Simulation summary

* AgNb₄O₉(AsO₄) (Cmcm): r2SCAN meta-GGA CBM effective mass 1.10 m_0
* RbTl₂In₃Br₆ (C2/m): r2SCAN+rVV10 shifted to the HSE06 gap theoretical absorption onset relative to the band gap 0.03 eV, threshold energy for direct absorption of 10 per micrometer 3.23 eV, 589 nm absorption coefficient due to k-conserving transitions 0.00 per μm, limiting efficiency of a 0.5-micrometre-thick solar cell based on the direct absorption spectrum 11.0 %
* Hf₂BSe (R3̄m): r2SCAN meta-GGA real dielectric function ε_1(633 nm) 7.9, imaginary part of the relative permittivity at 633 nm 10
* Sc₄SeS₃ (Cmmm): r2SCAN meta-GGA visible light transmission (VLT) through a 10 nm film 66 %, width of the energy range where the principal components of Re ε differ in sign 0.00 eV, average interband dielectric loss factor ε″ over the 800–2500 nm band 27